Simulation summary

Q: What does HSE06 give for monoclinic Ag₂Ge₃Te₄ (C2/m, monoclinic)?
A: The theoretical least direct gap is 1.11 eV, the theoretical band gap with spin-orbit coupling is 0.63 eV and the theoretical least direct gap with spin-orbit coupling is 1.07 eV.

Task: estimate the HSE06 result for RbYCl4 (C2/c).
Answer: theoretical least direct gap 5.93 eV and theoretical band gap with spin-orbit coupling 5.92 eV

Q: What does r²SCAN+rVV10 give for Tl2Dy2NpS6 (C2/m) (remark: 4f levels left out)?
A: The theoretical least direct gap is 1.39 eV and the theoretical band gap with spin-orbit coupling is 1.31 eV.

Q: What does HSE06 give for tetragonal AgCl₇Fr₂ (I4/mmm, tetragonal)?
A: The theoretical least direct gap is 1.79 eV, the theoretical band gap with spin-orbit coupling is 1.72 eV and the theoretical least direct gap with spin-orbit coupling is 1.78 eV.

Task: estimate the r²SCAN+U result for monoclinic O₆SrW₂ (C2/m, monoclinic).
Answer: theoretical least direct gap 2.01 eV and theoretical band gap with spin-orbit coupling 1.91 eV

Q: What does r2SCAN give for orthorhombic Na₂Mg₃(SO₄)₃(OH)₂·4H₂O (Cmc2₁, orthorhombic)?
A: The theoretical least direct gap is 5.82 eV.

Q: What does HSE06 give for orthorhombic thallium(III) arsenate (Cmcm, orthorhombic)?
A: The theoretical least direct gap is 2.43 eV, the theoretical band gap with spin-orbit coupling is 2.08 eV and the theoretical least direct gap with spin-orbit coupling is 2.45 eV.

Task: estimate the r2SCAN result for tetragonal CuEuLaO₄ (I4mm, tetragonal).
Answer: theoretical least direct gap 0.49 eV